Simulation summary

antiperovskite Ca3SnO (space group Pm-3m)
functional: DFT (r2SCAN)
ρ: 3.79 g/cm3
formation energy with respect to competing phases: -60 meV atom⁻¹
cohesion energy: 4.28 eV atom⁻¹

Na₂ZnIn₃ (space group R-3m)
functional: DFT (r2SCAN)
ρ: 5.12 g/cm3
formation energy with respect to competing phases: 87 meV atom⁻¹
cohesion energy: 1.94 eV atom⁻¹
density of states at the Fermi level: 0.36 per eV per atom